clean Si(001)-2x1, reaction GeH4(g) → GeH3* + H* (dissociative adsorption) at facing atoms of two dimer rows (bare Si and bare Si), 2.36 nm² supercell / RPBE//r²SCAN+rVV10 (remark: not checked against measurements) / binding energy before reaction (negative if bound) 0.12 eV
(101)-oriented SiO2 in the alpha-cristobalite phase with 4.9 surface F atoms per nm², etch step (*O)SiF3 + CF4(g) → *OCF3 + SiF4(g) (CF4 breaking the last Si-O back bond; once the site has reacted with 2 HF), cell area 1.63 nm² / RPBE//r²SCAN+rVV10 (remark: not checked against measurements) / binding energy of the reactant to the surface (negative if bound) 0.32 eV / reaction energy from separated reactants to separated products -0.12 eV / ΔE_rxn from isolated reactants to adsorbed products (before desorption) 0.11 eV / energy required to desorb the volatile reaction product -0.23 eV